[r2SCAN, harmonic] Ba3 Ga2 Ge4 [P31m, No. 157]: lowest optical phonon at Γ (negative if imaginary) by r2SCAN = 62 cm⁻¹, highest phonon at Γ without the LO shift by r2SCAN = 228 cm⁻¹, lowest phonon among the waves that double the cell (negative if imaginary) by r2SCAN = 37 cm⁻¹, most imaginary phonon (negative, or 0 if there is none) by r2SCAN = 0 cm⁻¹, top of the phonon spectrum by r2SCAN = 231 cm⁻¹, mean phonon frequency by r2SCAN = 118 cm⁻¹
[DFT (r2SCAN)] Dy2IrAg [Fm-3m], (211) surface: surface energy = 1.3 J/m2
[r2SCAN+U] Cu3 O8 Ti3 [C2/m, No. 12] (remark: the magnetic order is undecided): largest atomic moment = 0.70 μB, magnetisation = 0.05 T, lead of parallel spins over the best other order = -0.6 meV per magnetic atom
[DFT (r2SCAN)] Hf3 Os4 Sc1 [Im-3m, No. 229]: net magnetic moment = 0.0 μB/atom
[r2SCAN+rVV10] AuGa5Te8 [P-42m], temperature: 300: mean lattice thermal conductivity with one isotope of each element at 300 K by the Boltzmann equation in r2SCAN = 1.42 W/(m K), share of the heat-carrying phonons' scattering that is by four-phonon collisions at 300 K by the Boltzmann equation in r2SCAN = 15.2 %, free path beyond which half of the heat is carried at 300 K by the Boltzmann equation in r2SCAN = 16.7 nm
[DFT (r2SCAN)] ZnGa2ON2 [P3m1], temperature: 300: lattice thermal conductivity in its best direction at 300 K by the Boltzmann equation in r2SCAN = 52.19 W/(m K), mean lattice thermal conductivity with one isotope of each element at 300 K by the Boltzmann equation in r2SCAN = 48.64 W/(m K), share of the heat-carrying phonons' scattering that is by four-phonon collisions at 300 K by the Boltzmann equation in r2SCAN = 7.5 %, free path beyond which half of the heat is carried at 300 K by the Boltzmann equation in r2SCAN = 84.4 nm, lattice thermal conductivity along a at 300 K by the Boltzmann equation in r2SCAN = 52.19 W/(m K), lattice thermal conductivity along b at 300 K by the Boltzmann equation in r2SCAN = 52.19 W/(m K)
[r2SCAN+rVV10] Ge7 Li17 Mg5 Pd7 Te4 [R3m, No. 160]: shear modulus = 30 GPa, Young's modulus = 76 GPa
[G0W0@r2SCAN] spinel CoRh2O4, start: r²SCAN: band gap by G0W0 from r2SCAN = 1.87 eV, least direct gap within one spin by G0W0 from r2SCAN = 1.90 eV, splitting of the conduction edge between the spins by G0W0 from r2SCAN = 0.00 eV, splitting of the valence edge between the spins by G0W0 from r2SCAN = 0.00 eV
[DFT (r2SCAN)] Co4 Mn1 Y1 [I-4m2, No. 119]: volume = 14 Å³/atom
[r2SCAN+rVV10] TiNb5 [P-3m1], (10-13) surface: work function = 4.3 eV
[HSE06 with spin-orbit coupling where it matters, at 300 K] As1 Be1 Ga1 Te1 [P3m1, No. 156], carriers: electrons: density-of-states mass of the electrons in HSE06 = 0.24 mₑ
[DFT (r2SCAN)] Nb2 O6 Sr1 Ta2 [P4/mmm, No. 123]: spin polarisation of the current, negative for the minority spin = 0.00 %, lowest plasma frequency of any direction = 3.06 eV, highest plasma frequency of any direction = 3.42 eV, resistivity times mean free path = 25.7 10⁻¹⁶ Ω m², resistivity times mean free path, along the best axis = 25.4 10⁻¹⁶ Ω m², resistivity times mean free path, along the worst axis = 26.3 10⁻¹⁶ Ω m²